First-principles data

Formula	Space group	Case	Functional	Remark	Result	experiment
TiHfCN	R-3m	B_C, 25% B-doped	DFT (PBEsol)	-	density of states within about 0.4 eV of the Fermi level 0.362 states/eV per atom	-
ordered LaCI₀.₅Br₀.₅	-	ultrathin sheet	DFT (PBE)	doubtful	work function 4.7 eV	-
ε-FeSi-type nickel monosilicide	-	Fe_Ni, 1/16 substitution	DFT (PBEsol)	doubtful: the average over energy may be far from the value at the Fermi level itself, and can even change the other way	density of states within about 0.4 eV of the Fermi level 0.342 states/eV per atom	-
GeSi₂N₄	Cc	neutral v_N (site 1 of 4), simulation box of 28 atoms	DFT (PBEsol)	-	computed widest gap near the Fermi level 1.089 eV; computed gap between filled and empty levels 0.040 eV	-
AuAg₃	R-3m	(11-20) surface plane, 5.7 Å thick film	DFT (PBEsol)	-	computed band gap 0.0 eV	-
c-boron nitride	-	-	DFT (PBE)	-	computed widest gap near the Fermi level 4.466 eV; computed gap between filled and empty levels 4.466 eV	band gap 6.4 eV (zincblende, 300 K)
ordered ZrGe₀.₅Si₀.₅O₄	Cmm2	neutral v_O (site 2 of 4), relative to the pure elements, supercell of 24 atoms	r2SCAN meta-GGA	doubtful: it includes the strain energy of another functional's geometry	formation energy 4.1 eV	-
AgCuCl₂	P3m1	-	DFT (PBE)	-	bulk modulus 36 GPa	-
Bi2S3	R-3m	sheet, 1 layer	r2SCAN+rVV10	-	ionization energy 6.7 eV	-
HfTa2Nb3N6	Pm	neutral C interstitial, 24-atom cell, from the pure elements	DFT-LDA	doubtful: it includes the strain energy of another functional's geometry	formation energy 4.3 eV	-
ordered In₀.₂₅Ga₀.₇₅Sb₀.₂₅P₀.₇₅	R3m	-	DFT (PBE)	-	longitudinal speed of sound in a polycrystal 4.897 km/s; transverse speed of sound in a polycrystal 2.835 km/s; elastic Debye temperature 323.3 K	-
K₂NaSb	P6₃mc	-	DFT-LDA	-	formation energy -0.4 eV per atom	-
TiZrCN	P4mm	-	r2SCAN meta-GGA	-	lattice constant a 3.180 Å; lattice constant c 8.974 Å	-
copper(II) oxide	P4₂/mmc	(101) surface plane, 5.1 Å thick film	PBE+D3(BJ)	-	density of states within about 0.2 eV of the Fermi level 0.636 states/eV per atom	-
RhCo₂Pt₃	P4/mmm	(101) surface plane, 10.6 Å thick film	DFT-LDA	doubtful: it includes the strain energy of another functional's geometry	surface energy 2.9 J/m²	-
Co₃NiSi₂	P2₁/m	(010) surface plane, 5.5 Å thick film	DFT-LDA	-	surface energy 2.8 J/m²	-
D019 yttrium trialuminide	-	neutral v_Al, simulation box of 24 atoms	LAK	-	density of states within about 0.4 eV of the Fermi level 0.368 states/eV per atom	-
WSiGe	Cmmm	-	DFT-LDA	-	volume 14 Å³ per atom	-
CoCuAl₂	P4/mmm	(110) surface plane, 8.2 Å thick film	DFT (PBE)	-	magnetic moment 0.1 μB per atom	-
Cd₁₂S₁₀TeSe	P1	-	r2SCAN meta-GGA	-	formation energy -0.8 eV per atom	-
Zr₂TiSe₆	-	neutral v_Ti in a sheet, simulation box of 36 atoms	DFT (PBE)	doubtful: the moment doesn't fit the electron count, so bands are partly filled on this k-mesh	net spin moment of the cell 1.5 μB; largest spin moment on one atom 0.143 μB	-
CrMnSb₂	P-3m1	vanadium replacing chromium, 25% V-doped	DFT (PBE)	-	lattice constant a 4.049 Å; lattice constant c 5.750 Å; mean distance from the doped site to its 8 nearest neighbours 2.778 Å; change in volume per atom 0.663 %	-
ordered W₀.₅Mo₀.₅S₀.₅Se₁.₅	P3m1	neutral v_Se (site 3 of 3), relative to the pure elements, supercell of 24 atoms	r2SCAN+rVV10	doubtful: it includes the strain energy of another functional's geometry	formation energy 3.0 eV	-
TiMoN2	P-6m2	-	DFT-LDA	-	density of states within about 0.4 eV of the Fermi level 0.341 states/eV per atom	-
epsilon-iron monosilicide	-	neutral v_Fe, supercell of 32 atoms, under iron-rich conditions	DFT (PBEsol)	-	formation energy 1.4 eV	-
ordered Al₂P₀.₅Sb₀.₅Bi	I-42m	-	LAK	doubtful: it includes the strain energy of another functional's geometry	formation energy -0.1 eV per atom	-
RuCuAl₂	P4/mmm	(110) surface plane, 8.7 Å thick film	DFT (PBE)	-	surface energy 1.6 J/m²	-
β-diniobium nitride	-	(10-10) surface plane, 18.2 Å thick film	r2SCAN meta-GGA	-	density of states within about 0.2 eV of the Fermi level 0.525 states/eV per atom	-
LiPdAgIn	F-43m	-	MACE-MPA-0 (machine-learned potential)	without LO-TO splitting	highest zone-center phonon 303 cm⁻¹	-
W₂Mo₅	C2/m	Cr_Mo (site 3 of 3), 1/20 substitution	DFT (PBE)	-	lattice constant a 9.449 Å; lattice constant b 4.474 Å; lattice constant c 5.246 Å; mean distance from the doped site to its 8 nearest neighbours 2.714 Å; change in volume per atom -0.809 %	-
TiMoSi2	Pmn21	(100) surface, 7.9 Å film	DFT-LDA	doubtful: it includes the strain energy of another functional's geometry	surface energy 2.2 J/m²	-
palladium monotelluride	-	(11-20)-oriented slab, approx. thickness 10 Å, Ni instead of the outermost Pd	DFT (PBEsol)	-	density of states within about 0.2 eV of the Fermi level 0.610 states/eV per atom	-